DFT results

Q: What does PBE+D2 give for a neutral P-on-B antisite (4-fold site) in B2NP (P3m1) (36-atom cell)?
A: The net spin magnetic moment per cell is 0.004 μB and the largest single-site spin moment (m_max) is 0.001 μB.